Computed values

[HSE] substitutional carbon (C_O) with additional hydrogen near the a-HfO2/a-InGaZn4O7 heterointerface, a-HfO2 side of interface 1, d = 0.2 Å (remark: one site in one model; one charge is only metastable; the glass itself may hold the carrier; the passivant doesn't stay bonded at the defect; includes a wider rearrangement of the stack; its depth differs with its charge; this method missed its lab check): +1/-1 CTL referenced to the VBM of amorphous InGaZn4O7 = 3.07 eV
[HSE] C on O's site near the interface of amorphous Al2O3 on amorphous InGaZn4O7, 6.6 Å into the amorphous InGaZn4O7 from interface 1 (remark: one site in one model; the glass itself may hold the carrier; a nearby site is lower; a lower state of another sort isn't counted; includes a wider rearrangement of the stack; an unsure charge correction; this method missed its lab check): +6/+4 CTL referenced to the VBM of amorphous InGaZn4O7 = 1.95 eV